calcium triphosphide (P$\bar{1}$, triclinic)
functional: r²SCAN+rVV10
formation energy: -0.8 eV/atom

dimagnesium nickel tetrahydride (I$\bar{4}$2m, tetragonal)
functional: r²SCAN+rVV10
electron mass in the lightest direction: 0.40 mₑ
electron mass in the heaviest direction: 0.71 mₑ
density-of-states mass of the electrons: 0.95 mₑ
electrons' distance to the next band at their edge: 0.82 eV
electrons' least distance to the next band, among the states near their edge: 0.79 eV
distance from the electrons' edge to the other spin's: 0.00 eV